{"formula": "Rb2GdYSe4", "sg": "P-3m1", "case": "155Gd Mössbauer spectrum", "xc": "r²SCAN+rVV10", "isomer shift against a source in SmPd3 (Gd) [mm/s]": 0.52, "quadrupole coupling (Gd) [mm/s]": 1.18, "field gradient Vzz (Gd) [×10²¹ V/m²]": 2.67, "field gradient's asymmetry (Gd)": 0.02}
{"formula": "GdKCs2At6", "sg": "Fm-3m, No. 225", "case": "155Gd Mössbauer spectrum", "xc": "r²SCAN+rVV10", "isomer shift against a source in SmPd3 (Gd) [mm/s]": 0.52, "quadrupole coupling (Gd) [mm/s]": 0.00}
{"formula": "GdTe", "sg": "Fm-3m", "case": "155Gd Mössbauer spectrum", "xc": "r²SCAN+rVV10", "isomer shift against a source in SmPd3 (Gd) [mm/s]": 0.74, "quadrupole coupling (Gd) [mm/s]": -0.32, "field gradient Vzz (Gd) [×10²¹ V/m²]": -0.72, "field gradient's asymmetry (Gd)": 0.00}
{"formula": "Cu3GdPb2Sr2O8", "sg": "P4/mmm, No. 123", "case": "155Gd Mössbauer spectrum", "xc": "r2SCAN", "isomer shift against a source in SmPd3 (Gd) [mm/s]": 0.55, "quadrupole coupling (Gd) [mm/s]": -3.17, "field gradient Vzz (Gd) [×10²¹ V/m²]": -7.21, "field gradient's asymmetry (Gd)": 0.00}
{"formula": "Al4CoGdSi2", "sg": "P4/mmm, No. 123", "case": "155Gd Mössbauer spectrum", "xc": "r2SCAN", "isomer shift against a source in SmPd3 (Gd) [mm/s]": 0.71, "quadrupole coupling (Gd) [mm/s]": 3.70, "field gradient Vzz (Gd) [×10²¹ V/m²]": 8.40, "field gradient's asymmetry (Gd)": 0.02}
{"formula": "Ba2GdPaO6", "sg": "Fm-3m", "case": "155Gd Mössbauer spectrum", "xc": "r2SCAN", "isomer shift against a source in SmPd3 (Gd) [mm/s]": 0.42, "quadrupole coupling (Gd) [mm/s]": 0.00}
{"formula": "Na3GdMn3O15As3", "sg": "P6_3/m, No. 176", "case": "155Gd Mössbauer spectrum", "xc": "r2SCAN", "isomer shift against a source in SmPd3 (Gd) [mm/s]": 0.64, "quadrupole coupling (Gd) [mm/s]": 4.12, "field gradient Vzz (Gd) [×10²¹ V/m²]": 9.36, "field gradient's asymmetry (Gd)": 0.00}
{"formula": "PbGdAgTe3", "sg": "P21/m", "case": "155Gd Mössbauer spectrum", "xc": "r²SCAN+rVV10", "isomer shift against a source in SmPd3 (Gd) [mm/s]": 0.54, "quadrupole coupling (Gd) [mm/s]": -1.52, "field gradient Vzz (Gd) [×10²¹ V/m²]": -3.45, "field gradient's asymmetry (Gd)": 0.64}
{"formula": "Gd2Ni2Cu", "sg": "Immm", "case": "155Gd Mössbauer spectrum", "xc": "r2SCAN", "isomer shift against a source in SmPd3 (Gd) [mm/s]": 0.06, "quadrupole coupling (Gd) [mm/s]": 4.06, "field gradient Vzz (Gd) [×10²¹ V/m²]": 9.23, "field gradient's asymmetry (Gd)": 0.21}
{"formula": "GdPd2Si2", "sg": "I4/mmm", "case": "155Gd Mössbauer spectrum", "xc": "r2SCAN", "isomer shift against a source in SmPd3 (Gd) [mm/s]": 0.57, "quadrupole coupling (Gd) [mm/s]": 0.05, "field gradient Vzz (Gd) [×10²¹ V/m²]": 0.118, "field gradient's asymmetry (Gd)": 0.84}
{"formula": "PtRh2Mg3GdLa2", "sg": "Amm2, No. 38", "case": "155Gd Mössbauer spectrum", "xc": "r2SCAN", "isomer shift against a source in SmPd3 (Gd) [mm/s]": 0.17, "quadrupole coupling (Gd) [mm/s]": -1.53, "field gradient Vzz (Gd) [×10²¹ V/m²]": -3.48, "field gradient's asymmetry (Gd)": 0.09}
{"formula": "Ga16Co3Gd4", "sg": "P4/mmm, No. 123", "case": "155Gd Mössbauer spectrum", "xc": "r2SCAN", "isomer shift against a source in SmPd3 (Gd) [mm/s]": 0.58, "quadrupole coupling (Gd) [mm/s]": 1.78, "field gradient Vzz (Gd) [×10²¹ V/m²]": 4.04, "field gradient's asymmetry (Gd)": 0.91}